Task: estimate the r2SCAN+rVV10 result for C12H24MnN10O8 [P-1].
Answer: manganese site moment 4.21 μ_B

Q: What does r2SCAN+rVV10 give for triclinic C16H20CoN14S2 [P-1, No. 2]?
A: The cobalt site moment is 2.55 μ_B.

Task: estimate the r2SCAN result for tetragonal Sc8Ti [I4/mmm, No. 139].
Answer: titanium site moment -1.55 μ_B

Q: What does r2SCAN+U give for orthorhombic Cd2F8LiMo [Cmmm, No. 65]?
A: The molybdenum site moment is 1.76 μ_B.